We ran optB88-vdW on Pt₂In intermetallic (P6₃/mmc) and found that its density of states within about 0.2 eV of the Fermi level is 0.292 states/eV per atom. We ran HLE17 on titanium tin selenide (Ti₂SnSe₆) (P3̄1m) (+3.6% [112̄0]/[11̄00] shear strain) and found that its density of states within about 0.2 eV of the Fermi level is 0.237 states/eV per atom. When NbRuSi (P-62m) is calculated with DFT-LDA, the density of states within about 0.2 eV of the Fermi level is 0.737 states/eV per atom. When ThSi2-type BaGe2 (I41/amd) is calculated with DFT (r2SCAN), the density of states within about 0.2 eV of the Fermi level is 0.345 states/eV per atom. When strontium gallium arsenide (SrGa₂As₂) (P6₃/mmc) (same cell size and shape as SrGa₂P₂) is calculated with PBEsol+D3, the density of states within about 0.2 eV of the Fermi level is 0.038 states/eV per atom. When hafnium telluride (HfTe) (P4/nmm) ((001) in-plane biaxial strain of +3.6%, no out-of-plane cell relaxation) is calculated with rSCAN, the density of states within about 0.2 eV of the Fermi level is 0.602 states/eV per atom. When LaLuAsBi (R3m) is calculated with r2SCAN+D4, the density of states within about 0.2 eV of the Fermi level is 0.127 states/eV per atom. When corundum-type divanadium trioxide (+2% axial strain in the [112̄0] direction) is calculated with DFT (PBEsol), the density of states within about 0.2 eV of the Fermi level is 0.329 states/eV per atom, the spin polarisation near the Fermi level is 38.32 % and the largest spin moment on one atom is 1.017 μB. In experiments on unstrained V2O3 (R-3c), the ordered moment is 1.2 μB (for V). We ran DFT (PBEsol) on CdAu5P (P4/mmm) and found that its density of states within about 0.2 eV of the Fermi level is 0.359 states/eV per atom. We ran r2SCAN+rVV10 on FeB (P-6m2) (+1.5% uniaxial strain along [1-100], other dimensions held) and found that its density of states within about 0.2 eV of the Fermi level is 0.414 states/eV per atom, its mean Fermi velocity is 3.865 10⁵ m/s, its energy relative to the unstrained cell is 2.730 meV/atom and its uniaxial stress, positive in tension is 7.228 GPa. We ran DFT-LDA on RuCo₂NiAl₂ intermetallic (P3m1) (at 2.5 GPa) and found that its density of states within about 0.2 eV of the Fermi level is 1.043 states/eV per atom, its spin polarisation near the Fermi level is 8.18 % and its largest spin moment on one atom is 0.311 μB. When MnCoBi₃ intermetallic (Cmmm) (+5.4% [001]/[010] shear strain) is calculated with SOGGA11, the density of states within about 0.2 eV of the Fermi level is 0.649 states/eV per atom, the spin polarisation near the Fermi level is -11.61 % and the largest spin moment on one atom is 3.664 μB. We ran MS2 on CoSn (Pm-3m) (on the lattice of CoAl) and found that its density of states within about 0.2 eV of the Fermi level is 0.809 states/eV per atom and its mean Fermi velocity is 2.558 10⁵ m/s. When chromium gallium phosphide (Cr₆GaP) (Pm3̄) is calculated with HSEsol, the density of states within about 0.2 eV of the Fermi level is 0.457 states/eV per atom, the shear modulus (Hill average) is 167.9 GPa, the Young's modulus (Hill average) is 423.3 GPa, the elastic constant C11 is 556.0 GPa, the elastic constant C12 is 164.2 GPa and the elastic constant C44 is 151.4 GPa. When TaPt₂Ni intermetallic (I4/mmm) (+2% axial strain in the [001] direction) is calculated with DFT (r2SCAN), the density of states within about 0.2 eV of the Fermi level is 0.396 states/eV per atom, the mean Fermi velocity is 5.195 10⁵ m/s, the energy relative to the unstrained cell is 4.596 meV/atom and the uniaxial stress, positive in tension is 5.146 GPa. When TiPdNiGa intermetallic (F4̄3m) is calculated with DFT-LDA, the density of states within about 0.2 eV of the Fermi level is 0.807 states/eV per atom and the mean Fermi velocity is 2.811 10⁵ m/s. We ran DFT (r2SCAN) on ordered Y₂Sn₂.₅Ge₀.₅ (C2/m) and found that its density of states within about 0.2 eV of the Fermi level is 0.450 states/eV per atom. We ran DFT (PBEsol) on Ba2Pt2Pd2P3 (I-4m2) (on the lattice of Ca2Pt2Pd2P3) and found that its density of states within about 0.2 eV of the Fermi level is 0.505 states/eV per atom. We ran DFT (PBEsol) on Tl2RhF6 (Fm-3m) (-1% uniaxial strain along [110]) and found that its density of states within about 0.2 eV of the Fermi level is 0.766 states/eV per atom, its spin polarisation near the Fermi level is -89.24 %, its largest spin moment on one atom is 0.524 μB, its energy relative to the unstrained cell is 0.076 meV/atom and its uniaxial stress, positive in tension is -0.183 GPa. We ran r2SCAN+rVV10 on zirconium nickel gallium antimonide (Zr₂Ni₄GaSb) (P3̄m1) ([11̄00] axis strained by +2%, remaining dimensions unchanged) and found that its density of states within about 0.2 eV of the Fermi level is 0.518 states/eV per atom. When La₂Pd₃Au₄ intermetallic (Fmmm) (-3% (100) biaxial strain) is calculated with DFT (r2SCAN), the density of states within about 0.2 eV of the Fermi level is 0.394 states/eV per atom, the energy relative to the unstrained cell is 27.88 meV/atom and the mean in-plane stress, positive in tension is -7.743 GPa. We ran DFT (PBEsol) on Ni₂Lu Laves phase and found that its density of states within about 0.2 eV of the Fermi level is 0.627 states/eV per atom. We ran DFT (PBEsol) on NbK₂Br₂I₄ (I4/mmm) and found that its density of states within about 0.2 eV of the Fermi level is 0.873 states/eV per atom. When CaMg3La2Ni4 (C222) is calculated with HISS, the density of states within about 0.2 eV of the Fermi level is 0.503 states/eV per atom. We ran HISS on PuSn3 (Pm-3m) (remark: not the ground state) and found that its density of states within about 0.2 eV of the Fermi level is 0.742 states/eV per atom, its spin polarisation near the Fermi level is 42.66 % and its largest spin moment on one atom is 5.102 μB. When NbW₄Cr₅ intermetallic (P4/mmm) is calculated with DFT-LDA, the density of states within about 0.2 eV of the Fermi level is 0.669 states/eV per atom. We ran DFT-LDA on Be₅Fe intermetallic (F4̄3m) ([001] axis strained by +3%, remaining dimensions unchanged) and found that its density of states within about 0.2 eV of the Fermi level is 0.561 states/eV per atom, its spin polarisation near the Fermi level is -44.86 %, its largest spin moment on one atom is 1.094 μB, its magnetocrystalline anisotropy (positive for an easy axis) is 0.005 meV/atom, its magnetocrystalline anisotropy per volume (positive for an easy axis) is 0.098 MJ/m³ and its orbital moment of the most magnetic element is 0.112 μB. When iridium copper oxide (IrCuO₄) (Cmmm) is calculated with vdW-DF, the density of states within about 0.2 eV of the Fermi level is 0.761 states/eV per atom, the spin polarisation near the Fermi level is 12.58 % and the largest spin moment on one atom is 0.050 μB. When calcium iron antimonide (CaFeSb₂) (P4/nmm) is calculated with DFT (r2SCAN), the density of states within about 0.2 eV of the Fermi level is 0.456 states/eV per atom and the largest spin moment on one atom is 2.908 μB. We ran hybrid DFT (HSE06) on Ba2RuPbS6 (P4/mmm) (at 1 GPa) and found that its density of states within about 0.2 eV of the Fermi level is 0.165 states/eV per atom and its largest spin moment on one atom is 2.158 μB. When Co₄PtPd₂Ni₃ intermetallic (P4mm) (at 10 GPa) is calculated with DFT (PBEsol), the density of states within about 0.2 eV of the Fermi level is 1.268 states/eV per atom, the spin polarisation near the Fermi level is -69.23 % and the largest spin moment on one atom is 1.824 μB. We ran hybrid DFT (HSE06) on Ta2WSiC4 (P3m1) (+2.25% biaxial strain in the (0001) plane, other dimensions held) and found that its density of states within about 0.2 eV of the Fermi level is 0.381 states/eV per atom.